compound & space group & system & method & result \\
\hline
CaSc$_2$Si$_2$O$_8$ & P$\bar{3}$c1, no. 165 & - & MACE-MPA-0 (machine-learned potential) & frequency of the lowest Γ-point optical mode (negative values denote imaginary frequencies) 42.88 cm^-1 \\
AuNaTe$_4$ & P2/c, no. 13 & at 2 GPa & r²SCAN & computed direct band gap 0.842 eV \\